Calculated properties

Calculations on lanthanum-doped wurtzite Al0.67Sc0.33N (8.33% of cation sites) ((0001) film at 0% biaxial strain, one quasi-random Al28Sc16La4N48 cell) with r2SCAN+rVV10 yield a Q_Bader(Al), mean of 2.49 e, a Q_Bader(Sc), mean of 1.87 e, a Q_Bader(La), mean of 1.79 e and a Q_Bader(N), mean of -2.22 e.
With r2SCAN+rVV10, we obtain for the etch step (*O)2SiF2 + H2S(g) → (*O)SiF2(SH) + *OH (H2S breaking the Si-O back bond; once the site has reacted with 1 HF) on a-SiO2 surface with OH coverage of 4.1 nm⁻² (at the Si that starts bonded to F at 1.57, F at 1.58, O at 1.60 and O at 1.61 Å, whose 1.61 Å bond breaks, 1.45 nm² cell) (remark: one patch of a glass that a learned potential made; one site of one small amorphous model; the surface is metastable, as it has a lower form) a Δμ⊥ per cell (initial surface → adsorbed products, outward positive) of 0.11 e Å.
With r²SCAN, we obtain for an unsupported nanowire of diameter 0.63 nm with its axis along [110], made of cubic NiSi2 (No. 225) (9 atoms per repeat, as Ni3Si6, 300 K, current along the wire) (remark: not checked against measurements) a ballistic electrical conductance for a chemical potential shift of -0.2 eV of 5.01 G₀, a ballistic electrical conductance for a chemical potential shift of -0.1 eV of 4.96 G₀, a ballistic electrical conductance for a chemical potential shift of +0.1 eV of 4.16 G₀ and a ballistic electrical conductance for a chemical potential shift of +0.2 eV of 4.50 G₀.
With HSE06 + Boltzmann transport with a constant mean free path, we obtain for hexagonal Pt2Si3 (No. 194) (r2SCAN structure) (remark: the same calculation in r2SCAN missed its lab check) a nH(295 K) from the magnitude of the mean Hall coefficient of 3.77 ×10²² cm⁻³ and a 295 K Hall mobility per nm of MFP of 1.25 cm² V⁻¹ s⁻¹.
Calculations on a vacancy of P beside a vacancy of P in the same plane in free-standing monolayer phosphorene with dielectric-dependent range-separated hybrid r2SCAN (remark: such values missed their lab check) yield a (0/−) defect level above the top of the valence band of 2.00 eV, a (0/−) defect level below the bottom of the conduction band of 0.15 eV and an ε(0/-1) vs. vacuum of -3.76 eV.
Calculations on the gas-phase dissociation CuCp(NMe3)⁺ → Cu(NMe3)⁺ + Cp with ωB97M-V//ωB97X-D3(BJ) (remark: not checked against measurements) yield an energy of dissociation at 0 K of 2.10 eV.
With harmonic transition-state theory on r2SCAN+rVV10//rev-vdW-DF2, we obtain for the reaction acac* + HI* → Hacac* + I* on Ru(0001) (Hacac: acetylacetone (enol), acac: acetylacetonate) (remark: the same calculation in rev-vdW-DF2 missed its lab check on barriers; a lower minimum lies just before the saddle) a log10 of the forward rate constant in s⁻¹ at 200 °C, per site at unit coverages of 13.0, a log10 of the forward rate constant in s⁻¹ at 300 °C, per site at unit coverages of 12.9 and a log10 of the forward rate constant in s⁻¹ at 400 °C, per site at unit coverages of 12.7.
Calculations on the (103)[010] symmetric tilt GB of C11b WSi2 with an interstitial N solute (one solute atom per 1.00 nm²) with RPBE (remark: not checked against measurements) yield a segregation energy at the most stable site, relative to an interstitial site in bulk WSi2 (negative = favourable) of -1.33 eV.
With r2SCAN+rVV10+SOC, we obtain for Fe_W with an adjacent Se vacancy in freestanding single-layer 2H-WSe2 (remark: such values missed their lab check) a (−/2−) defect level above the top of the valence band of 1.76 eV, a (−/2−) defect level below the bottom of the conduction band of -0.34 eV and an ε(-1/-2) vs. vacuum of -3.33 eV.
With rev-vdW-DF2, we obtain for a 5-layer stack of WS2 in AbA CaC BcB CaC AcA stacking (sites lettered from the bottom, anions in capitals) (remark: not checked against measurements) a lattice const. (fixed to the 1L value) of 3.170 Å, an interlayer adhesion energy per interface of 22.63 meV Å⁻², an electrostatic potential step Δφ across the slab (vacuum above minus below) of 61.0 mV and an out-of-plane 2D polarisation (positive upwards) of 0.540 pC/m.
With PBEsol on r2SCAN+rVV10 geometries, we obtain for a short-circuited Mo(110)/Hf0.5Zr0.5O2(001)/Mo(110) capacitor with a polar Pca2_1 film (8 cation planes thick, ordered alloy, bcc Mo strained to fit the film, single domain, polarization counted from cubic fluorite, with Si in place of all the outermost cations at its top interface) (remark: not checked against measurements; an interface reacted) a ferroelectric modulation of the two-interface mean electron barrier (P↑ minus P↓) of -0.27 eV and a net energy change on reversing the polarization from down to up of 0.15 J/m2.
With LAK, we obtain for YCoSi2 (Cmcm) (r2SCAN structure, axes c < a < b) a ballistic-limit conductance per cross-sectional area, current crossing the (111) plane of 0.683 ×10¹⁵ S/m².
Calculations on an O atom (bonded to 3 Al at 1.84 to 1.88 Å; 6.1 Å into the amorphous Al2O3 from the interface) in a stack of a-Al2O3/SnO(001) with HSE06 on HSE06+D3(BJ) geometries (remark: one small model of the interface) yield a ground-state IAO charge of O of -0.88 e.
With transition-state theory on optB88-vdW//r2SCAN+rVV10, we obtain for the reaction [C4H9S]* + HfCp2Cl2 → Cl* + [C4H9S]Hf(C5H5)2Cl (HfCp2Cl2 = dichlorobis(cyclopentadienyl)hafnium) at a full inhibitor layer of butanethiol (bound by BuSH → C4H9S* + ½ H2; 6.1 per nm²) on bare Cu(111) (1.48 nm² cell, gas at 10 Pa) (remark: not checked against measurements; a structure isn't fully relaxed; an inhibitor lifts off the surface, over an unknown barrier; from a constrained structure, not a true saddle; its electronic state is in doubt; with estimated vibrations) an activation energy of the reaction from the adsorbed state, from the local Arrhenius slope at 250 °C of 2.67 eV, a log10(k/s⁻¹) from the adsorbed state at 250 °C of -13.1 and a log10 of the reaction probability per impingement at T = 250 °C of -25.6.
With rev-vdW-DF2, we obtain for *SiF2CH3 → *SiFCH3 + *F on C54-TiSi2(111) (Si-terminated) a Si-F bond length in the transition state (breaking bond) of 2.23 Å, a TS imaginary mode frequency with a frozen slab (absolute value) of 92 cm^-1, a net Bader charge of the adsorbate at the transition state of -0.77 e and a zero-point energy correction to the forward activation energy of -0.02 eV.
With LC-ωPBE, we obtain for a carbon dangling bond back-bonded to three silicon atoms near the interface of SiO2 with the (11-20) face of 4H-SiC (0.8 Å into the 4H-SiC from interface 2, total charge 0, reaction: C• + H2 → C-H + H) (remark: one path at one site in one model; the same calculation in HSE06 missed its lab check) an initial-state energy relative to the isolated neutral dangling bond and gas-phase H2 of 0.11 eV, an apparent reaction barrier measured from the isolated neutral dangling bond and gaseous H2 of 1.08 eV, an energy of the reaction-path end point relative to the neutral dangling bond and H2 at infinite separation of 0.22 eV and a ΔE_rxn (separated reactants → separated products) of 0.13 eV.
Calculations on an O atom (neighbours In at 2.12 Å (which has 4 O), In at 2.21 Å (6 O), In at 2.26 Å (5 O), In at 2.27 Å (6 O); 2.7 Å from the defect) at an O vacancy holding one H (charge 0; as H on metal; the missing O was bonded to 3 In; nearest metals In at 2.0 Å, In at 2.1 Å, In at 2.1 Å, Ga at 3.5 Å and In at 3.8 Å) in amorphous InGaZnO_x (In/Ga/Zn molar ratio 3/1/1) with r²SCAN (remark: a learned potential made the glass; it may ionize in a larger cell; this form is never the stable one in HSE06) yield a l = 0 component of the spin population in the atom's PAW augmentation sphere of 0.007 electrons and a p component of the local spin magnetization in the PAW sphere of 0.049 electrons.
Calculations on an O atom (bonded to 2 In, 1 Ga and 1 Zn; 2.75 Å from the defect) at an O vacancy holding two H (charge 0; as two H on metals; the missing O was bonded to 2 Ga and 1 Zn; nearest metals Ga at 1.9 Å, Zn at 2.1 Å, Ga at 2.5 Å, Ga at 3.1 Å and Zn at 3.4 Å) in InGaZnO4 in the amorphous state with HSE06 on r2SCAN geometries (remark: such values missed their lab check; a learned potential made the glass) yield a ¹⁷O C_Q of -2.66 MHz.
With ωB97M-V//ωB97X-D3(BJ), we obtain for the dissociative attachment of a free electron to MoSF (gas phase, products MoS⁻ and F) (remark: not checked against measurements) a thermochemical threshold Eth(0 K) of 4.10 eV.
With scalar-relativistic LDA, we obtain for an isolated neutral I–Ta atom pair (lowest electronic state found, spin-unrestricted) (remark: unlike r2SCAN's) a twice the total spin projection (2S_z) at 0.45 Å of 2, a twice the total spin projection (2S_z) at 1.5 Å of 2, a twice the total spin projection (2S_z) at 1.6 Å of 2, a twice the total spin projection (2S_z) at 1.8 Å of 2, a twice the total spin projection (2S_z) at 2 Å of 2 and a twice the total spin projection (2S_z) at 2.2 Å of 2.
Calculations on a C atom (in C4H10Ga; bonded to 3 H and C; one of 2 alike) of reacted GaEt3 (split into C4H10ClGa (with Cl from the slab, with no bond to the surface) and C2H5 (on Si)) on Cl-terminated Si(100)-(2×1) (one Cl per dimer atom) (coverage 0.85 per nm²) with r2SCAN on r2SCAN+rVV10 geometries (remark: other products may be lower) yield a Bader charge on C in the ground state of 0.01 e, a Bader charge on C in the core-hole state, including the charge of the hole of -1.12 e, a core-hole-induced increase in the adsorbate's Bader electron count (overestimates CT) of 0.11 and a range (max − min) of C 1s shifts over like atoms in the initial-state approximation of 0.08 eV.
With RPA+rSE@PBEsol//r2SCAN+rVV10, we obtain for HfCl4 on hydroxylated h-La2O3(0001) (10.0 OH/nm²) (coverage 0.83 per nm², intact) (remark: not checked against measurements; one of several forms of this termination; the surface is metastable, as it has a lower form; a bond of the surface opens) an adsorption energy, defined as E(adsorbate/surface) − E(surface) − E(free adsorbate) of -3.87 eV.
Calculations on the jump of one host Lu atom into a neighboring Lu vacancy in LuSi (Cmcm) (3.43 Å jump with fractional vector 0, -0.28, -0.5) with PBEsol + a wind-force scattering model (remark: the same calculation in r2SCAN missed its lab check; its sign is often wrong in transition metals) yield a K (= Z*w·ρ, j ∥ jump direction, negative along the electron flow) of -127 micro-ohm cm.
With ωB97M-V/SMD//B3LYP-D4, we obtain for the aqueous cleavage of the Si-Si bond of SiH(SiH3)(OH)-SiH3 (a cluster model of silicon) by F⁻ (3 further explicit waters, etchant at 1 mol/L, associative path) (remark: this method missed its lab check; no saddle was found, so a constrained structure stands in for it) a ΔG(separated reactants → TS2) for Si–Si bond cleavage at 25 °C of 54.7 kJ mol⁻¹.
Calculations on the reaction Mo(NH2)Cp2* → MoCp2(NH)* + H* on Mo/N-terminated β-Mo2N(001) with RPBE//rev-vdW-DF2 yield an Ea from the adsorbed reactant of 1.17 eV.
With r2SCAN+rVV10, we obtain for the reaction Si-C + CH3OH → Si-OCH3 + H-C of one molecule with one Si-C bond in amorphous hydrogenated silicon carbonitride (a-SiCN:H) containing 39 at.% hydrogen (Si36N22C28H54 model) (at one 1.89 Å bond picked for a low product, with the attacked Si bonded to 1 H, 1 N and 2 C, and the leaving C to 1 H and 3 Si at angles of 90°, 110° and 146° to the bond, with the molecule beside it, before it reacts) (remark: the glass is a bond-switching model) a distance of the departing carbon atom from the attacked silicon atom of 1.88 Å, a Si–O distance (attacked atom to the molecule's O) of 4.41 Å, a d(O_molecule–H_transferred) of 0.97 Å and a distance between the leaving C and the transferred H of 4.05 Å.
With HSE06 on r2SCAN geometries, we obtain for a Zn atom (bonded to 4 O; 3.70 Å from the defect) at an O vacancy (charge +2; the missing O was bonded to 1 In, 1 Ga and 1 Zn; nearest metals Ga at 1.9 Å, In at 2.1 Å, Zn at 2.3 Å, Zn at 3.2 Å and Zn at 3.3 Å) in amorphous InGaZnO_x (In/Ga/Zn molar ratio 1/1/4) (remark: such values missed their lab check; a learned potential made the glass; includes a lasting rearrangement of the glass) a ⁶⁷Zn quadrupolar coupling constant C_Q of 24.0 MHz.
With PBE0-D3(BJ)//ωB97X-D3(BJ), we obtain for the gas-phase dissociative electron attachment e⁻ + TeCl(NHMe) → TeCl⁻ + NHMe (remark: not checked against measurements) a thermochemical threshold Eth(0 K) of -0.13 eV.
With HSE, we obtain for interstitial B (B_i) in ferroelectric NbLiO3 (No. 161) (remark: this charge state isn't settled) a B–O nearest-neighbour bond length for charge +3 of 1.36 Å, a B–O nearest-neighbour bond length for charge +2 of 1.35 Å and a B–O nearest-neighbour bond length for charge 0 of 1.44 Å.
Calculations on the MgI⁺ + NH2 + 2e⁻ channel in electron ionization of gas-phase MgI(NH2) with PBE0-D3(BJ)//ωB97X-D3(BJ) (remark: not checked against measurements) yield a thermochemical threshold Eth(0 K) of 10.83 eV.
Calculations on gaseous AlH2(iPr) (name: dihydrido(isopropyl)aluminium) with PBE0-D3(BJ)//ωB97X-D3(BJ) yield an ionization energy without geometry relaxation of 9.16 eV and an adiabatic ionization energy of 8.22 eV.
Calculations on polar o-HfO2 with 6.25% of the cations replaced by Al, placed by filling adjacent cation planes normal to its b axis in turn, and 1.56% of the O sites vacant for compensation (stress-free, Hf30Al2O63 cell, single domain, axis 1 the long one and 3 along the polarization as counted from fluorite) with r2SCAN+rVV10 yield a clamped-ion term e33^(0) of 0.55 C m⁻², an ionic contribution to the piezoelectric coefficient e33 of -2.17 C m⁻² and a clamped-ion component C33 of the elastic tensor of 458 GPa.